Simulation summary

Task: estimate the a mean-field microkinetic model on rev-vdW-DF2 (worse than guessing on published processes) result for thermal Ru ALD on Ru(0001) using CpRu(CO)2Me and NH3 (doses: 10 Pa for 2 s then 100 Pa for 10 s, with 5 s purges) (remark: this model missed its lab check; the model has no sink for the precursor's carbon, so any that stays limits growth; no growth of Ru, with solid C favoured; that may be false, as this functional puts deposition too far uphill).
Answer: net Ru GPC at 100 °C 0.00 atoms/nm², net Ru GPC at 200 °C 0.00 atoms/nm², net Ru GPC at 300 °C 0.00 atoms/nm² and net Ru GPC at 400 °C 0.00 atoms/nm²